Calculated properties

Crystal	System	Functional	Result
second transition state in the aqueous cleavage of the In-O bond of [In(OH)3-OSi(OH)3]⁻ (a cluster model of a silicate of In) by HCl	3 further explicit waters, etchant at 1 mol/L, its parts already together, a path on which the metal first binds the new group; at this point: 2 H transfers	ωB97M-V/SMD//B3LYP-D4	Wiberg bond index of the In–O bond to the leaving group 0.24
second transition state in the aqueous cleavage of the In-O bond of In(OH)2(H2O)-OSi(OH)3 (a cluster model of a silicate of In) by H2O2 (keeping its O-O bond)	3 further explicit waters, etchant at 1 mol/L, a path on which the metal first binds the new group; at this point: 2 H transfers	ωB97M-V/SMD//B3LYP-D4	Wiberg bond index of the In–O bond to the leaving group 0.40; charge of the central In in Knizia's intrinsic atomic orbital scheme 1.57 e; IAO-derived partial atomic charge on the O being displaced -1.06 e